LiO4RbW (I-4, No. 82), neutral Li vacancy, simulation box of 28 atoms by HSE06 hybrid DFT => theoretical widest gap near the Fermi level 5.976 eV, theoretical gap between filled and empty levels 0.189 eV, net spin moment of the cell 1 μB, largest spin moment on one atom 0.145 μB
GeSi5Sn6 (Pm, No. 6), Sb replacing Si (site 3 of 5), 1 of 10 replaced by DFT-LDA => density of states within about 0.4 eV of the Fermi level 0.163 states/eV per atom
Nb2CoAl3, (10-10) film, about 13 Å thick (on the ordered crystal's own axes), with Si for the outermost Al by HSE06 hybrid DFT => work function 3.95 eV
CoCu4, film, in (0001) orientation,, ≈10-Å-thick layer, film plane {111} in the underlying cubic frame, outermost Cu exchanged for Fe by r2SCAN meta-GGA => density of states within about 0.2 eV of the Fermi level 0.641 states/eV per atom, spin polarisation near the Fermi level -55.61 %, largest spin moment on one atom 2.990 μB